Computed values

| crystal | space group | system | functional | interstitial lithium storage capacity [mAh/g] |
|---|---|---|---|---|
| VSiO(PO4)2 | P4/ncc | - | r2SCAN+U | 92 |
| orthorhombic Fe2W3O12 | - | element: Li | r2SCAN+U | 62 |